{"formula": "C5H4N2O3S2", "sg": "P-1", "xc": "r2SCAN+D3(BJ)", "lowest optical-branch frequency at the BZ center (negative for an imaginary mode) [cm^-1]": 61.66}
{"formula": "ZnHg2S2Se", "sg": "Cmc21", "xc": "Stillinger-Weber (force field)", "lowest optical-branch frequency at the BZ center (negative for an imaginary mode) [cm^-1]": 59.28}
{"formula": "PtPd2NiGe4", "sg": "Pm", "xc": "PET-OMat-S (machine-learned potential)", "lowest optical-branch frequency at the BZ center (negative for an imaginary mode) [cm^-1]": 69.57}
{"formula": "Ag2Zn2AlGaTe6", "sg": "P1", "xc": "PET-OMAD-S+D3(BJ) (machine-learned potential)", "lowest optical-branch frequency at the BZ center (negative for an imaginary mode) [cm^-1]": 25.10}
{"formula": "V3PtN", "sg": "Pm-3m", "xc": "MACE-MPA-0 (machine-learned potential)", "lowest optical-branch frequency at the BZ center (negative for an imaginary mode) [cm^-1]": 103.1}
{"formula": "CdZnSeTe", "sg": "R3m", "case": "lattice parameters set to MgZnSeTe values", "xc": "PET-MAD-S 1.6 (machine-learned potential)", "lowest optical-branch frequency at the BZ center (negative for an imaginary mode) [cm^-1]": 36.69}
{"formula": "C2H5N7O4", "sg": "P21/c", "case": "at 1.5 GPa", "xc": "rVV10", "lowest optical-branch frequency at the BZ center (negative for an imaginary mode) [cm^-1]": 47.64}
{"formula": "Sc3In3WO12", "sg": "R3", "xc": "CHGNet 0.3.0+D3(BJ) (machine-learned potential)", "lowest optical-branch frequency at the BZ center (negative for an imaginary mode) [cm^-1]": 91.28}
{"formula": "SrCu3O4", "sg": "P4/mmm", "xc": "MACE-MPA-0 (machine-learned potential)", "lowest optical-branch frequency at the BZ center (negative for an imaginary mode) [cm^-1]": 86.43}
{"formula": "HfPt2S6", "sg": "P-31m", "xc": "LDA", "lowest optical-branch frequency at the BZ center (negative for an imaginary mode) [cm^-1]": -77.20}
{"formula": "ScZrTaO6", "sg": "P42nm", "xc": "MACE-MPA-0 (machine-learned potential)", "lowest optical-branch frequency at the BZ center (negative for an imaginary mode) [cm^-1]": 58.18}
{"formula": "Ga5Al2N7", "sg": "Imm2", "case": "Imm2 ordered phase, 29% dissimilar pairs", "xc": "PET-OMAD-S (machine-learned potential)", "lowest optical-branch frequency at the BZ center (negative for an imaginary mode) [cm^-1]": 93.56}